First-principles data

At the r2SCAN level, Pb2CrWO6 [Fm-3m] shows a density of states within about 0.2 eV of the Fermi energy of 0.223 states/eV per atom, a spin polarization around the Fermi energy of -99.93 % and a largest atomic spin magnetic moment of 2.579 μB. According to WC, TaZnAl2 [I4/mmm] has a density of states within about 0.2 eV of the Fermi energy of 0.409 states/eV per atom, a mean Fermi speed of 4.726 10⁵ m/s, an arithmetic mean of the Voigt and Reuss shear moduli of 92.25 GPa, a Hill-averaged Young's modulus of 226.2 GPa, an elastic stiffness coefficient c11 of 216.6 GPa and an elastic stiffness coefficient c12 of 138.1 GPa. According to r2SCAN, Mo3Co2NiSi3 [P3m1] has a density of states within about 0.2 eV of the Fermi energy of 0.533 states/eV per atom. At the r2SCAN level, rhenium ditelluride [P6_3/mmc] shows a density of states within about 0.2 eV of the Fermi energy of 0.703 states/eV per atom. At the vdW-DF3-opt1 level, TiNb3C2P2 [P3m1] shows a density of states within about 0.2 eV of the Fermi energy of 0.275 states/eV per atom. At the optB88-vdW level, NiZr4N5 [I4/m] shows a density of states within about 0.2 eV of the Fermi energy of 0.455 states/eV per atom, a spin polarization around the Fermi energy of -43.16 % and a largest atomic spin magnetic moment of 1.046 μB. According to r2SCAN, PtIrNi2Al4 [Pmm2] has a density of states within about 0.2 eV of the Fermi energy of 0.327 states/eV per atom. At the PBEsol level, HfTi2Ga4 [Immm] shows a density of states within about 0.2 eV of the Fermi energy of 0.463 states/eV per atom. At the WC level, Ni2GeSi [P21/m] shows a density of states within about 0.2 eV of the Fermi energy of 0.269 states/eV per atom. At the r2SCAN level, TiMo3 [R-3m] (+1.5% biaxial strain in the (11-20) plane) shows a density of states within about 0.2 eV of the Fermi energy of 0.772 states/eV per atom, a mean Fermi speed of 5.448 10⁵ m/s, a strain energy per atom of 6.842 meV atom⁻¹ and a half-trace of the in-plane stress tensor (compression negative) of 4.750 GPa. At the PBEsol+SOC level, VFeCo6 [P-6m2] (remark: doubtful) shows a density of states within about 0.2 eV of the Fermi energy of 1.296 states/eV per atom, a largest atomic spin magnetic moment of 2.069 μB and a maximum absolute m_orb over all atomic sites of 0.051 μB. At the mBEEF level, Nb6AlSn [Pm-3] shows a density of states within about 0.2 eV of the Fermi energy of 1.335 states/eV per atom. According to r2SCAN, Ti3Co4Al [P4/mmm] has a density of states within about 0.2 eV of the Fermi energy of 0.383 states/eV per atom, a spin polarization around the Fermi energy of 85.99 % and a largest atomic spin magnetic moment of 1.185 μB. According to r2SCAN+rVV10, TaNbNiAl [F-43m] has a density of states within about 0.2 eV of the Fermi energy of 1.422 states/eV per atom and a mean Fermi speed of 2.154 10⁵ m/s. According to r2SCAN+SOC, SrInSn4 [Immm] has a density of states within about 0.2 eV of the Fermi energy of 0.377 states/eV per atom. According to r2SCAN, Ir3Si4 [C2/m] has a density of states within about 0.2 eV of the Fermi energy of 0.359 states/eV per atom. According to LDA (VWN), Ti2MoGe6 [C222] (+1% biaxial strain in the (001) plane) has a density of states within about 0.2 eV of the Fermi energy of 0.344 states/eV per atom. According to r2SCAN, TaNb2P3 [Immm] (at 3 GPa) has a density of states within about 0.2 eV of the Fermi energy of 0.605 states/eV per atom. According to WC, V2Pt6B [Fm-3m] has a density of states within about 0.2 eV of the Fermi energy of 0.979 states/eV per atom, a spin polarization around the Fermi energy of 96.29 % and a largest atomic spin magnetic moment of 2.185 μB. According to r2SCAN, ScCoF6 [R-3] (on the lattice of TlCoF6) (remark: doubtful: the average over energy may be far from the value at the Fermi level itself, and can even change the other way) has a density of states within about 0.2 eV of the Fermi energy of 0.658 states/eV per atom. According to PBEsol, Sr3WSe6 [C2/m] has a density of states within about 0.2 eV of the Fermi energy of 0.233 states/eV per atom. At the OFR2 level, Fe3Si2 [R-3m] (-2.25% biaxial strain in the (0001) plane) shows a density of states within about 0.2 eV of the Fermi energy of 0.530 states/eV per atom, a spin polarization around the Fermi energy of -69.64 %, a largest atomic spin magnetic moment of 1.693 μB, a strain energy per atom of 20.80 meV atom⁻¹ and a half-trace of the in-plane stress tensor (compression negative) of -12.42 GPa. At the vdW-DF2 level, Lu [P63/mmc] shows a density of states within about 0.2 eV of the Fermi energy of 1.792 states/eV per atom and a mean Fermi speed of 2.819 10⁵ m/s. At the r2SCAN level, Cu8SnGe [P422] (+0.5% uniaxial strain along [110]) shows a density of states within about 0.2 eV of the Fermi energy of 0.235 states/eV per atom, a strain energy per atom of 0.080 meV atom⁻¹ and a uniaxial stress (+ tensile, − compressive) of 0.543 GPa. At the WC level, MoIrCu4 [F-43m] shows a density of states within about 0.2 eV of the Fermi energy of 0.765 states/eV per atom. At the PBEsol level, LuSnO [P4/nmm] shows a density of states within about 0.2 eV of the Fermi energy of 0.195 states/eV per atom. According to r2SCAN, MgSn2Sb2 [R-3m] has a density of states within about 0.2 eV of the Fermi energy of 0.245 states/eV per atom, an arithmetic mean of the Voigt and Reuss shear moduli of 25.20 GPa, a Hill-averaged Young's modulus of 63.58 GPa, an elastic stiffness coefficient c11 of 88.58 GPa, an elastic stiffness coefficient c12 of 28.93 GPa and an elastic stiffness coefficient c13 of 27.12 GPa. At the r2SCAN level, AuSn [Pm-3m] shows a density of states within about 0.2 eV of the Fermi energy of 0.409 states/eV per atom and a total energy with respect to the P4/mmm structure of -2.60 meV atom⁻¹. According to optB88-vdW, AuCuSb [F-43m] has a density of states within about 0.2 eV of the Fermi energy of 0.358 states/eV per atom, a mean Fermi speed of 8.997 10⁵ m/s, an arithmetic mean of the Voigt and Reuss shear moduli of 4.35 GPa, a Hill-averaged Young's modulus of 12.83 GPa, an elastic stiffness coefficient c11 of 83.66 GPa and an elastic stiffness coefficient c12 of 80.32 GPa. According to rMGGAC, K2NiF4-type Sr2MoO4 has a density of states within about 0.2 eV of the Fermi energy of 0.336 states/eV per atom. At the PBEsol level, TiNi2Zn [P4/mmm] shows a density of states within about 0.2 eV of the Fermi energy of 0.844 states/eV per atom, a mean Fermi speed of 2.892 10⁵ m/s, an arithmetic mean of the Voigt and Reuss shear moduli of 52.80 GPa, a Hill-averaged Young's modulus of 143.6 GPa, an elastic stiffness coefficient c11 of 201.8 GPa and an elastic stiffness coefficient c12 of 166.7 GPa. At the HSE06 level, BaPt3Cu2 [P6/mmm] shows a density of states within about 0.2 eV of the Fermi energy of 0.215 states/eV per atom, an arithmetic mean of the Voigt and Reuss shear moduli of 61.57 GPa, a Hill-averaged Young's modulus of 159.4 GPa, an elastic stiffness coefficient c11 of 216.3 GPa, an elastic stiffness coefficient c12 of 91.13 GPa and an elastic stiffness coefficient c13 of 79.25 GPa.